monoclinic ordered Cd0.75Zn0.25S0.5Te0.5 (No. 6); LMBJ; computed bandgap 1.5 eV
rhombohedral Mg3Cd4Se7 (No. 160); r2SCAN+SOC; effective mass of electrons 0.16 m₀